Compound	Space group	Functional	Result
triclinic C<sub>15</sub>H<sub>17</sub>N<sub>3</sub>O<sub>4</sub>	P-1, triclinic	r²SCAN+rVV10 shifted to the HSE06 gap	long-wavelength index of refraction 1.77; high-frequency relative permittivity 3.12; real refractive index (589 nm) 1.83; zero-frequency electronic birefringence Δn(0) 0.491; optical birefringence at 589 nm 0.586; Abbe number 15
monoclinic Pd<sub>5</sub>Zn	C2/m, monoclinic	DFT-r2SCAN	calculated energy band gap 0.00 eV
rhombohedral Ag<sub>5</sub>Ba<sub>2</sub>Mg<sub>12</sub>	R-3m, rhombohedral	DFT-r2SCAN	Ba 5p electron count per atom (filled states) 6.0; barium 5p band centre (filled states only, Fermi level at zero) -13.84 eV; Ag 4d electron count per atom (filled states) 9.9; silver 4d band centre (filled states only, Fermi level at zero) -5.14 eV
rhombohedral Au<sub>3</sub>IK<sub>4</sub>	R-3m, rhombohedral	DFT-r2SCAN	calculated energy band gap 1.29 eV
monoclinic Bi<sub>3</sub>InS<sub>6</sub>	P2<sub>1</sub>/m, monoclinic	r²SCAN+rVV10 shifted to the HSE06 gap	refractive index at 589 nm for light polarized at 34° to a 3.45; refractive index at 31° from [001] at a wavelength of 589 nm 3.65; refractive index at 589 nm for light polarized along b 3.90
monoclinic AgBiPd<sub>4</sub>	C2/m, monoclinic	DFT-r2SCAN	density of states at the Fermi energy including spin-orbit interaction 0.44 per eV per atom
monoclinic I<sub>6</sub>NbRb<sub>2</sub>	C2/m, monoclinic	r²SCAN+rVV10	EFG V<sub>zz</sub> (Rb) -1.10 ×10²¹ V/m²; η of the EFG at Rb 0.17; magnitude of the Rb quadrupole coupling constant 3.54 MHz; Rb NQR frequency ν<sub>NQR</sub> (highest line) 1.78 MHz; EFG V<sub>zz</sub> (Nb) 10.8 ×10²¹ V/m²; η of the EFG at Nb 0.09
triclinic C<sub>2</sub>H<sub>20</sub>CdN<sub>6</sub>O<sub>12</sub>S<sub>2</sub>	P-1, triclinic	r²SCAN+rVV10	cell volume per atom 8.6 Å³/atom
tetragonal AlGe<sub>3</sub>Pd<sub>4</sub>Sr<sub>2</sub>	P-4m2, tetragonal	DFT-r2SCAN	unscreened Drude plasma energy 4.77 eV; minimum Drude plasma frequency over polarization directions 3.65 eV; energy of the lowest plasmon mode 13.03 eV; localised surface plasmon Q factor (−ε<sub>1</sub>/ε<sub>2</sub>) for 633 nm light 0.91; solar absorptance α<sub>s</sub> (opaque) 32 %; daylight transmittance of a 10 nm film 40 %
KYTi2O6	C2/c	DFT-r2SCAN	K 3p electron count per atom (filled states) 6.0; K 3p-band center vs. VBM (occupied states) -10.86 eV; Y 4d electron count per atom (filled states) 1.2; Y 4d-band center vs. VBM (occupied states) -2.12 eV; Ti 3d electron count per atom (filled states) 2.1; Ti 3d-band center vs. VBM (occupied states) -2.31 eV
orthorhombic C<sub>2</sub>Hf<sub>3</sub>	Fddd, orthorhombic	DFT-r2SCAN	mean Hf Bader volume 15.3 Å^3; mean C Bader volume 14.4 Å^3
HfZrAu4	P4/mmm	DFT-r2SCAN	closest Hf–Au contact distance 2.89 Å; NN Au–Au separation 2.90 Å; closest Zr–Au contact distance 2.93 Å